| Crystal | Case | Theory | Remark | Bond dissociation energy at 0 K [eV] |
|---|---|---|---|---|
| gas-phase dissociation Y(EtCp)2 → Y(EtCp) + EtCp | - | B2GP-PLYP-D3(BJ)//ωB97X-D3(BJ) | not checked against measurements; a ground state's spin is unsure | 4.23 |
| the gas-phase dissociation YH2 → YH + H | - | CCSD(T)//ωB97X-D3(BJ) | not checked against measurements | 2.47 |
| gas-phase bond fission of WH2Cl yielding WH2 + Cl | - | ωB97M-V//ωB97X-D3(BJ) | not checked against measurements | 4.52 |
| gas-phase bond fission of SeO2F2 yielding SeOF2 + O | - | CCSD(T)//ωB97X-D3(BJ) | not checked against measurements | 2.23 |
| gas-phase dissociation Te(OEt)2 → Te(OEt) + OEt | - | PBE0-D3(BJ)//ωB97X-D3(BJ) | not checked against measurements; a structure keeps a stray imaginary mode | 2.20 |
| unimolecular gas-phase decomposition of W(CO)2(NH3) to W(CO)(NH3) + CO | - | ωB97M-V//ωB97X-D3(BJ) | not checked against measurements | 1.86 |
| the gas-phase dissociation InMe2(vinyl) → InMe2 + C2H3 | - | B2GP-PLYP-D3(BJ)//ωB97X-D3(BJ) | not checked against measurements | 3.07 |
| gas-phase dissociation tBuNH2 → CH3C(CH2)(CH3)NH2 + H | parent molecule: tert-butylamine | B2GP-PLYP-D3(BJ)//ωB97X-D3(BJ) | not checked against measurements | 4.23 |